Calculated properties

According to HSE06, a B–Si defect pair (B_Si–Si_N) in β-Si3N4 (N site surrounded by 3 Si atoms averaging 1.73 Å away, m_tot(q = +2) = 0 μB, m_tot(q = +1) = 1 μB) (remark: such values missed their lab check) has a reorganisation energy λ for q = +2, starting at the q = +1 equilibrium geometry of 1.26 eV, a mean number of phonons emitted (Huang–Rhys factor) on relaxing in charge state +2 from the charge +1 geometry of 28, a ħω_eff, charge state q = +2, along the +2/+1 configuration coordinate of 41 meV, a reorganisation energy λ for q = +1, starting at the q = +2 equilibrium geometry of 1.60 eV, a mean number of phonons emitted (Huang–Rhys factor) on relaxing in charge state +1 from the charge +2 geometry of 35 and a ħω_eff, charge state q = +1, along the +2/+1 configuration coordinate of 42 meV.
According to HSE06, Gd incorporated on the Li sublattice in ferroelectric LiNbO3 (R3c) (remark: the host's gap is unsure; 4f levels left out) has a (2+/+) charge transition level above the VBM of 4.51 eV and a (2+/+) charge transition level below the CBM of 0.62 eV.
According to HSE06 on r2SCAN+rVV10 geometries, polar orthorhombic ZrO2 with Ti substituting for 12.5% of the cations ((111) layer under equibiaxial strain of +2%, one Zr28Ti4O64 special quasi-random cell, domain-wall-free switching with interchange of spacer and polar sublayers) (remark: the polar phase is strongly distorted; the band's highest image may be no saddle) has a computed band-gap energy (at the transition state) of 4.8 eV.
At the r2SCAN on HSE06 geometries level, Be on Al's site next to Y on Al's site in wurtzite AlN (P63mc) (charge 0, spin 1/2, about C1 symmetry, nucleus: N with 4 Al at 1.85 to 1.90 Å, 2.83 Å from the atom with the most spin) (remark: in a test radical the isotropic part was over 25% off the all-electron value) shows a ¹⁴N isotropic hyperfine coupling constant of 1.45 MHz and an axial part b of the ¹⁴N hyperfine interaction (A∥ = a_iso + 2b) of 1.71 MHz.
According to optB86b-vdW, a 5-layer stack of H-MoTe2 in AbA CaC AbA BcB CaC stacking (stacking listed bottom to top, anions in uppercase) (remark: not checked against measurements) has a VB edge position relative to E_vac on the upper side of -5.029 eV and a conduction band edge Ec relative to the vacuum level on the upper side of -4.234 eV.
At the PBEsol on HSE06 geometries level, a Ga dangling bond (backed by three N) with added O (charge +1; 0.3 Å into the GaN from the interface at the Ga face (0001) of GaN; nearest its centre are Ga at 0.9 Å, O at 0.9 Å and N at 1.8 Å) in a stack of SiO2/GaN (polar faces) (remark: atoms' shifts narrowly missed their lab check; one small model of the interface) shows a Ga 2p ΔBE due to the defect (initial state, single atom, r = 0.9 Å from the defect centre) of 1.46 eV, a N 1s ΔBE due to the defect (initial state, single atom, r = 1.8 Å from the defect centre) of 1.85 eV, a N 1s ΔBE due to the defect (initial state, single atom, r = 2.4 Å from the defect centre) of 0.78 eV, a N 1s ΔBE due to the defect (initial state, single atom, r = 2.5 Å from the defect centre) of 0.89 eV, a Ga 2p ΔBE due to the defect (initial state, single atom, r = 3.0 Å from the defect centre) of 0.38 eV and a defect-induced Ga 2p core-level binding energy shift (initial-state approximation, single atom at 3.1 Å from the defect centre, lower-valued of 2 groups there) of 0.21 eV.
At the optB88-vdW//rev-vdW-DF2 level, NH2NH on CH2CHCH2/Mo(321) at a precoverage of 2.7 CH2CHCH2/nm² (supercell area of 1.11 nm²) (remark: the same calculation in rev-vdW-DF2 missed its lab check on clean surfaces) shows a reaction energy of formation from gaseous NH3 and gaseous H2 of 0.32 eV and a coverage-induced change in adsorption energy from the clean surface (positive if weaker) of 0.68 eV.
At the r2SCAN level, vacancy-mediated migration of Cd in NbC (Fm-3m) (on the C sublattice, in a pair with one C vacancy) (remark: this method missed its lab check) shows an extrinsic diffusion activation energy (fixed vacancy concentration) of 2.97 eV.
At the CCSD(T) with measured sublimation enthalpies and rev-vdW-DF2's formation energy of the solid level, the reaction 5 TiCl4(g) + 3 SiCl4(g) + 16 H2(g) → Ti5Si3(s) + 32 HCl(g) shows a reaction enthalpy ΔH at T = 298 K of 23.40 eV.
According to r2SCAN+rVV10, a gain peak (mostly the bend of OH bonded to Hf and Si) in the infrared difference spectrum (after less before, reacting groups only, field normal to the surface, 20 cm-1 line width) of the step O-HfCl3* + H2O2 → O-HfCl2(OOH)* + HCl (earlier: HfCl4 binds at O-H and loses Cl as HCl) on α-cristobalite SiO2(101) surface with 4.9 single silanol groups per nm² (1.6 nm² surface cell) (remark: such values missed their lab check in r2SCAN+rVV10; the product may have lower forms) has a harmonic frequency ω of 1185 1/cm.
According to detailed balance with unit sticking on rev-vdW-DF2, Ru(chd)(CO)3 adsorbed on Ru/Si-terminated CsCl-type RuSi(110) (chd: 1,3-cyclohexadiene) (remark: this method missed its lab check on binding energies) has a log10(kd/s⁻¹) for desorption at 200 °C of 0.2, a log10(kd/s⁻¹) for desorption at 300 °C of 3.4 and a log10(kd/s⁻¹) for desorption at 400 °C of 5.7.
At the HSE06 level, a Ga vacancy near the HfO2/GaN(0001) interface (depth 3.5 Å in GaN, interface 1 = Ga-polar (0001) GaN meeting HfO2, 4 N nearest neighbours) (remark: one site in one model; the defect moves or rebonds away from this site; includes a wider rearrangement of the stack; a broken-symmetry spin state; this method missed its lab check) shows an effective correlation energy U_eff at charge state +1 of -0.53 eV.
At the RPBE ΔSCF on r2SCAN+rVV10 geometries level, an N atom (bonded to C and W, and to Ir of the surface) of intact adsorbed W(NtBu)2(NMe2)2 on bare Ir(111) (coverage 0.63 per nm²) (remark: not checked against measurements) shows a core-level N 1s binding-energy shift (relative to N bonded to C and W in gaseous W(NtBu)2(NMe2)2, after adding the adsorbate-free surface's work function) of 0.89 eV.
At the transition-state theory on ωB97M-V//r2SCAN+rVV10 level, the reaction H* + H* → H2(g) (recombinative desorption) at two bonded surface atoms (In-H and P-H) on otherwise bare InP(110) (1.47 nm² supercell) (remark: r2SCAN+rVV10 missed its lab check on barriers; a higher saddle may lie on the way) shows a common logarithm of the reaction rate constant over the barrier (s⁻¹) at T = 400 °C of -1.0, a common logarithm of the reaction rate constant over the barrier (s⁻¹) at T = 550 °C of 1.6 and a common logarithm of the reaction rate constant over the barrier (s⁻¹) at T = 700 °C of 3.4.
At the PBEsol on HSE06 geometries level, a Mg–N defect pair (Mg_Al–N_O) in alpha-Al2O3 (R-3c) (charge +3, spin 1/2, about C1 symmetry, nucleus: Al with 6 O at 1.84 to 1.97 Å, 2.73 Å from the atom with the most spin) shows a ²⁷Al quadrupolar coupling constant of 3.11 MHz and a spin-up minus spin-down electron count in the atom's Voronoi cell of 0.009 electrons.
At the HSE06 level, interstitial O in amorphous In-Ga-O with an In/Ga atomic ratio of 1/2 (mean over 5 sites with 1 In + 2 Ga around the defect's anion, Fermi level at the conduction band minimum, against ½O2) (remark: a learned potential made the glass; not checked against measurements, and a related check on crystals missed) shows a defect formation energy, q = -2 of -1.50 eV.
According to r2SCAN-D4/SMD//B3LYP-D4 with 12 explicit outer waters, the aqueous equilibrium [Cr(C5H7O2)(H2O)4]²⁺ ⇌ [Cr(C5H7O2)(OH)(H2O)3]⁺ + H⁺ (ligand, in any protonation state: acetylacetonate) (remark: the same calculation in ωB97M-V/SMD missed its lab check; the method's mean absolute error on like measurements is 2.6 log units) has a pK_a at 25 °C of 2.1.
At the r2SCAN+rVV10 level, the band of the antisymmetric C-H stretch of CH3 bonded to C (2 modes per cell) at the reacting site before the step Et* → CH2=CH2* + H* (earlier: Et is adsorbed alone) on clean Ru(0001) surface (1.0 nm² surface cell) (remark: such values missed their lab check in r2SCAN+rVV10) shows a harmonic band position averaged over modes with intensities as weights of 3073 1/cm, an anharmonic frequency (Morse estimate) of 2942 1/cm and a harmonic frequency ω of the deuterated analog (D for H) of 2273 1/cm.
According to HSE06 on r2SCAN geometries, a Ga atom (with a share of the trapped electrons; neighbours O at 1.86, 1.95 and 2.01 Å; nearest metal Zn at 2.42 Å; 1.7 Å from the defect) at an O vacancy with one H 2.3 Å away (charge -1; as H on metal; the missing O was bonded to 2 Ga and 1 Zn; the metals nearest to the vacant site are Zn at 1.2 Å, Ga at 1.7 Å, Ga at 2.5 Å, Ga at 3.0 Å and Ga at 3.1 Å) in amorphous Ga-Zn oxide (Ga:Zn = 2:1) (remark: such values missed their lab check; a learned potential made the glass; metals trap two of the electrons) has a quadrupole interaction constant C_Q of the ⁷¹Ga nucleus of -34.8 MHz and an asymmetry parameter of the nuclear quadrupole interaction of 0.29.
According to PBEsol ΔSCF on r2SCAN geometries, a La–vacancy defect pair (La_Zr–V_O) in monoclinic ZrO2 (P21/c) (charge -1, on the O site with 3 Zr at 2.05 to 2.16 Å, atom: Zr with 6 O at 2.05 to 2.31 Å, 2.2 Å from the defect) (remark: such values missed their lab check, which had only other elements; less sure, as charge may have moved towards the hole) has a Zr 3d core-level shift relative to the perfect crystal of -1.33 eV.
At the r2SCAN level, a B–Mg defect pair (B_Si–Mg_Si) in 4H-SiC (both on k sites of Si, spin moment 2 μB in charge state +1 and 3 μB in charge state 0) (remark: the spin is unsure; one charge would lose its carrier to a band) shows a ΔQ (+1/0) of 1.11 amu^½ Å and a largest single-atom relaxation between charge states +1 and 0 of 0.21 Å.
At the r2SCAN+rVV10 + transition-state theory with a kT/h prefactor level, a near-interface Ga dangling bond backed by three N, SiO2 on the polar faces of Al0.25Ga0.75N (0.6 Å into the Al0.25Ga0.75N from interface 1, the metal face, (0001), of Al0.25Ga0.75N against SiO2, total charge 0, reaction: among the atoms of Ga-H + H′2, a step that breaks Ga-H and H-H and forms Ga-O and H-H) (remark: one path at one site in one model; a more direct path may be much lower; the H2 is bound to the site; not checked against measurements) shows a log10 kf (kf in s⁻¹, ZPE-corrected) at 125 °C of 6.1 and a log10 kf (kf in s⁻¹, ZPE-corrected) at 400 °C of 9.1.
At the r2SCAN level, a Zn atom (bonded to 4 O; 3.23 Å from the defect) at interstitial H (charge -1; as H on metal; nearest metals Zn at 1.6 Å, Ga at 2.6 Å, Zn at 2.7 Å, Zn at 3.0 Å and Ga at 3.0 Å) in amorphous GaZnO_x (Ga/Zn = 1/5) (remark: not checked against measurements; a learned potential made the glass; usually not the lowest form at this charge; includes a lasting rearrangement of the glass; without the cell's charged background, about 0.2 eV higher per unit of positive charge; with the core hole its sign may differ) shows an initial-state zinc 1s core-electron binding energy minus its mean value in the film without defects of 0.04 eV and a Zn 1s binding energy shift without final-state effects, relative to the same atom in the absence of the defect of -0.07 eV.
At the transition-state theory on RPBE level, a single Ir adatom on the Zn(0001) surface (remark: the same calculation in r2SCAN+rVV10 missed its lab check on barriers; the adatom is metastable, as it's lower once it enters or rearranges the surface; the adatom is partly embedded, or the surface buckles under it; the prefactor is assumed, and may be tenfold off) shows a hop frequency per pathway in the easiest direction at 25 °C of 0.88 s⁻¹, a hop frequency per pathway in the easiest direction at 100 °C of 420 s⁻¹, a hop frequency per pathway in the easiest direction at 250 °C of 520000 s⁻¹ and a hop frequency per pathway in the easiest direction at 400 °C of 2.9e+07 s⁻¹.